Calculated properties

Formula, Case, Theory, Remark, Result
aqueous cleavage of the Si-O bond of Si(OPO(OH)2)(OSiH3)2-OSiH3 (a cluster model of SiO2) by water, "microsolvated by 3 additional waters, in pure water, associative channel", ωB97M-V/C-PCM//B3LYP-D4, this method missed its lab check, "Gibbs energy of the reactant complex relative to the separated reactants (25 °C) -19.6 kJ/mol; Gibbs energy of the first transition state relative to the separated reactants (Si-O forms, 25 °C) 25.3 kJ/mol; Gibbs energy of the first intermediate relative to the separated reactants (adduct, 25 °C) 24.4 kJ/mol; Gibbs energy of the second transition state relative to the separated reactants (H transfer, 25 °C) 32.0 kJ/mol; Gibbs energy of the second intermediate relative to the separated reactants (adduct, 25 °C) 29.9 kJ/mol; Gibbs energy of the third intermediate relative to the separated reactants (adduct, 25 °C) 40.4 kJ/mol"
"Ag(100) surface carrying 0.8 adsorbed bromine atoms per nm², with no termination before adsorption", "reaction Br(g) → Br(surface), in-plane supercell area: 1.33 nm2", r2SCAN+rVV10, this method missed its lab check, mean reaction energy (from zero up to this coverage) -3.26 eV